{"compound": "the reaction Pt(PF3)4* → Pt(PF3)3* + PF3* on Si-terminated PtSi(011) (axes b < a < c)", "method": "rev-vdW-DF2", "remark": "DFT didn't follow the whole path", "length of the breaking Pt-P bond in the transition state [Å]": 2.44, "magnitude of the imaginary frequency at the transition state in the rigid-slab approximation [cm^-1]": 57, "net atomic Bader charges summed over the adsorbate in the transition state [e]": 0.00, "ΔZPE‡ (forward) [eV]": -0.03}